Computed values

orthorhombic GeTe (germanium(II) telluride) (Pnma), at a temperature of 300 K; r2SCAN+rVV10; median velocity of phonons carrying heat along the best-conducting direction 1.4 km/s; median lifetime of phonons carrying heat along the best-conducting direction 13 ps
orthorhombic Al₅N₃O₃ (Pmm2), at a temperature of 600 K; r²SCAN; median velocity of phonons carrying heat along the best-conducting direction 4.4 km/s; median lifetime of phonons carrying heat along the best-conducting direction 6.5 ps
monoclinic Bi₂STe₂ (P2₁/m), at a temperature of 300 K; r2SCAN+rVV10; median speed of heat-carrying phonons along the lowest-κ direction 0.94 km/s; median τph (heat carriers, lowest-κ direction) 7.7 ps
trigonal Al₂Cs₂O₇Sb₂ (P-3m1), at a temperature of 300 K; r²SCAN; median speed of heat-carrying phonons along the lowest-κ direction 1.3 km/s; median τph (heat carriers, lowest-κ direction) 8.8 ps
orthorhombic As₂InK₂Li (Cmce), at a temperature of 300 K; r2SCAN+rVV10; median velocity of phonons carrying heat along the best-conducting direction 1.7 km/s; median lifetime of phonons carrying heat along the best-conducting direction 11 ps
monoclinic RhBr₃ (rhodium bromide) (C2/m), at a temperature of 600 K; r2SCAN+rVV10; median speed of heat-carrying phonons along the lowest-κ direction 1.1 km/s; median τph (heat carriers, lowest-κ direction) 16 ps
monoclinic CaGe₄O₉ (C2), at a temperature of 600 K; r²SCAN; median velocity of phonons carrying heat along the best-conducting direction 2.7 km/s; median lifetime of phonons carrying heat along the best-conducting direction 2.4 ps
CsMnP (P4/nmm), at 300 K; r2SCAN+rVV10; median velocity of phonons carrying heat along the best-conducting direction 1.3 km/s; median lifetime of phonons carrying heat along the best-conducting direction 17 ps